Simulation summary

the reaction Ru(Me-amd)2(CO)2* → Ru(Me-amd)(CO)2* + Me-amd* on Ru(0001) precovered with 10.1 H per nm², 1.59 nm² cell, Me-amd: N,N'-dimethylacetamidinate by rev-vdW-DF2 (remark: this method missed its lab check on clean surfaces' barriers; the search may have missed a lower arrangement of the layer; the clean surface was searched harder than the layer; it binds differently on the clean surface) => transition-state energy relative to that on the clean surface, both referenced to the gas phase 1.16 eV
elementary step Ni(CH2CHCH2)2(ads) → Ni(CH2CHCH2)(CH2CHCH)(ads) + H(ads) on N(CH3)2-precovered (2.9 nm⁻²) δ-Ni2Si(100) with Ni termination, indexed in the b < a < c setting, slab cell with a surface area of 1.05 nm² by RPBE//rev-vdW-DF2 (remark: the layer rearranges into a higher form than its reference, and a lower one may exist; it binds differently on the clean surface) => transition-state energy relative to that on the clean surface, both referenced to the gas phase 2.36 eV
Si2Cl6* → 2 SiCl3* step on MoSi2(112) (tetragonal, Si-terminated) at an F precoverage of 12.1 atoms per nm², slab cell with a surface area of 1.24 nm² by rev-vdW-DF2 (remark: this method missed its lab check on clean surfaces' barriers; the surface itself rearranges; may include a further rebuilding of the surface; the clean surface's value is doubtful; only an estimate, as no saddle converged; it binds differently on the clean surface) => transition-state energy relative to that on the clean surface, both referenced to the gas phase 2.35 eV
reaction Ir(C2H4)2(Cp)* → Ir(cyclo[CCHCHCHCH])(C2H4)2* + H* on Ir(211) precovered with 7.7 NH per nm², slab cell with a surface area of 1.82 nm² by r2SCAN+rVV10//rev-vdW-DF2 (remark: the same calculation in rev-vdW-DF2 missed its lab check on clean surfaces' barriers; it binds differently on the clean surface) => transition-state energy relative to that on the clean surface, both referenced to the gas phase 3.91 eV
reaction ScCp2Cl* → ScCpCl* + (Cp)* on Al/Sc-terminated Al3Sc(111) precovered with 10.3 Sc per nm², slab cell with a surface area of 2.03 nm² by optB88-vdW//rev-vdW-DF2 (remark: the same calculation in rev-vdW-DF2 missed its lab check on clean surfaces' barriers; the program warned about an electronic state; DFT didn't follow the whole path; it binds differently on the clean surface; the clean surface's value is doubtful) => transition-state energy relative to that on the clean surface, both referenced to the gas phase -1.74 eV
reaction Rh(MeCp)(chd)* → Rh(cyclo[C(CH2)CHCHCHCH])(chd)* + H* on Rh(111) precovered with 7.6 O per nm², 1.57 nm² cell, chd: 1,3-cyclohexadiene by rev-vdW-DF2 (remark: this method missed its lab check on clean surfaces' barriers; the layer has a lower arrangement that the search missed; the barrier may be too high, as the path starts above the reactants' lowest state; the layer rearranges into a higher form than its reference, and a lower one may exist; the search may have missed a lower arrangement of the layer; it binds differently on the clean surface) => transition-state energy relative to that on the clean surface, both referenced to the gas phase 0.71 eV
the reaction HCOOH* → CHOH* + O* on Mo(110) precovered with 1.7 C6H6 per nm², 1.75 nm² cell by r2SCAN+rVV10//rev-vdW-DF2 (remark: the same calculation in rev-vdW-DF2 missed its lab check on clean surfaces' barriers; the barrier may be too high, as the path starts above the reactants' lowest state; the clean surface's cell may differ in width) => transition-state energy relative to that on the clean surface, both referenced to the gas phase 0.09 eV
elementary step CH2CH* → C2H2* + H* over Al/Rh-terminated RhAl(110) with 15.8 Al adatoms per nm², slab cell with a surface area of 1.01 nm² by rev-vdW-DF2 (remark: this method missed its lab check on clean surfaces' barriers) => transition-state energy relative to that on the clean surface, both referenced to the gas phase 0.39 eV
reaction AlCl3* → AlCl2* + Cl* on Al/Ni-terminated NiAl(110) precovered with 3.0 (EtCp) per nm², slab cell with a surface area of 1.64 nm² by r2SCAN+rVV10//rev-vdW-DF2 (remark: the same calculation in rev-vdW-DF2 missed its lab check on clean surfaces' barriers; it binds differently on the clean surface; the clean surface's cell may differ in width) => transition-state energy relative to that on the clean surface, both referenced to the gas phase 0.40 eV
reaction SiHCl3* → SiCl3* + H* on Si-terminated PtSi(011) (axes b < a < c) precovered with 3.8 CH2CHCH2 per nm², slab cell with a surface area of 1.58 nm² by r2SCAN+rVV10//rev-vdW-DF2 (remark: the same calculation in rev-vdW-DF2 missed its lab check on clean surfaces' barriers; the barrier may be too high, as the path starts above the reactants' lowest state; it binds differently on the clean surface) => transition-state energy relative to that on the clean surface, both referenced to the gas phase 0.75 eV
the reaction HI* → H* + I* on Al/Ir-terminated IrAl(110) precovered with 4.9 I per nm², 1.02 nm² cell by optB88-vdW//rev-vdW-DF2 (remark: the same calculation in rev-vdW-DF2 missed its lab check on clean surfaces' barriers; the clean surface's value is doubtful) => transition-state energy relative to that on the clean surface, both referenced to the gas phase 0.16 eV
the reaction SiH4* → SiH3* + H* on Co/Si-terminated CoSi(100) precovered with 3.4 CO per nm², 1.17 nm² cell by rev-vdW-DF2 (remark: this method missed its lab check on clean surfaces' barriers; the clean surface's value is doubtful) => transition-state energy relative to that on the clean surface, both referenced to the gas phase -0.04 eV
dissociation of SiH3Cl* into SiH2Cl* and H* on the Si-terminated TaSi2(10-12) surface precovered with 11.8 Si atoms/nm², slab cell with a surface area of 1.53 nm² by optB88-vdW//rev-vdW-DF2 (remark: the same calculation in rev-vdW-DF2 missed its lab check on clean surfaces' barriers; it binds differently on the clean surface) => transition-state energy relative to that on the clean surface, both referenced to the gas phase 0.85 eV
reaction Cu(hfac)(vtms)* → Cu(hfac)* + vtms* on Al-terminated θ-CuAl2(001) precovered with 21.9 Cu per nm², 1.83 nm² cell, hfac: hexafluoroacetylacetonate, vtms: vinyltrimethylsilane, SiC5H12 by r2SCAN+rVV10//rev-vdW-DF2 (remark: the same calculation in rev-vdW-DF2 missed its lab check on clean surfaces' barriers; the surface itself rearranges; counts from the reactant's rearranged layer; the layer is metastable; it binds differently on the clean surface; the clean surface's value is doubtful) => transition-state energy relative to that on the clean surface, both referenced to the gas phase -0.27 eV
the reaction CH2C(CH2)NCHC* → CH2C(CH2)N* + CHC* on Si-terminated NiSi2(111) precovered with 15.6 Si per nm², 1.15 nm² cell by rev-vdW-DF2 (remark: this method missed its lab check on clean surfaces' barriers; the barrier may be too high, as the path starts above the reactants' lowest state; the surface itself rearranges) => transition-state energy relative to that on the clean surface, both referenced to the gas phase 0.45 eV
dissociation of adsorbed SiH2Cl2 into SiHCl2* and H* on Si-terminated WSi2(112) (tetragonal phase) bearing 9.6 CO per nm², slab cell with a surface area of 1.24 nm² by rev-vdW-DF2 (remark: this method missed its lab check on clean surfaces' barriers; the layer has a lower arrangement that the search missed; the surface itself rearranges; counts from the reactant's rearranged layer; the top may be too high, as its layer is in a higher form than the reactant's; the search may have missed a lower arrangement of the layer; may include a further rebuilding of the surface; the layer is metastable; only an estimate, as no saddle converged; it binds differently on the clean surface) => transition-state energy relative to that on the clean surface, both referenced to the gas phase 1.40 eV
Si3H8* → SiH3SiHSiH3* + H* step on Si-terminated NbSi2(10-12) at a CH3 precoverage of 7.8 nm⁻², slab cell with a surface area of 1.53 nm² by RPBE//rev-vdW-DF2 (remark: the barrier may be too high, as the path starts above the reactants' lowest state; the surface itself rearranges; the layer rearranges into a higher form than its reference, and a lower one may exist; may include a further rebuilding of the surface; it binds differently on the clean surface) => transition-state energy relative to that on the clean surface, both referenced to the gas phase 2.48 eV
SiH3Cl* → SiH3* + Cl* on Br-precovered, Si-terminated Mo3Si(110) (7.4 Br/nm²), slab cell with a surface area of 1.35 nm² by optB88-vdW//rev-vdW-DF2 (remark: the same calculation in rev-vdW-DF2 missed its lab check on clean surfaces' barriers; the layer rearranges into a higher form than its reference, and a lower one may exist; it binds differently on the clean surface) => transition-state energy relative to that on the clean surface, both referenced to the gas phase 2.29 eV
reaction Si3H8* → SiH3SiH2* + SiH3* on Si-terminated IrSi(011) (axes b < a < c) precovered with 5.1 F per nm², slab cell with a surface area of 1.57 nm² by RPBE//rev-vdW-DF2 (remark: the surface itself rearranges; only an estimate, as no saddle converged; the clean surface's value is doubtful; further bonds break past the saddle) => transition-state energy relative to that on the clean surface, both referenced to the gas phase 0.14 eV
reaction Ni(tmeda)Cl2* → Ni(CH3N(CH2)CH2CH2N(CH3)CH3)Cl2* + H* on Ni/Si-terminated NiSi(111) precovered with 2.6 N(CH3)2 per nm², 1.54 nm² cell, tmeda: tetramethylethylenediamine by optB88-vdW//rev-vdW-DF2 (remark: the same calculation in rev-vdW-DF2 missed its lab check on clean surfaces' barriers; the barrier may be too low, as DFT didn't follow the whole path; it binds differently on the clean surface) => transition-state energy relative to that on the clean surface, both referenced to the gas phase 0.79 eV
the reaction Co(tmeda)Cl2* → CoCl2* + tmeda* on Si-terminated CoSi2(111) precovered with 8.1 H per nm², 1.49 nm² cell, tmeda: tetramethylethylenediamine by RPBE//rev-vdW-DF2 (remark: the layer has a lower arrangement that the search missed; the clean surface was searched harder than the layer; the clean surface's value is doubtful) => transition-state energy relative to that on the clean surface, both referenced to the gas phase 0.03 eV
reaction Al(CH3)* → Al* + CH3* on Al-terminated Al3Ti(110) precovered with 10.7 C per nm², slab cell with a surface area of 1.4 nm² by r2SCAN+rVV10//rev-vdW-DF2 (remark: the same calculation in rev-vdW-DF2 missed its lab check on clean surfaces' barriers; the layer has a lower arrangement that the search missed; the saddle has no imaginary mode on a rigid slab; the surface itself rearranges; may include a further rebuilding of the surface) => transition-state energy relative to that on the clean surface, both referenced to the gas phase -1.72 eV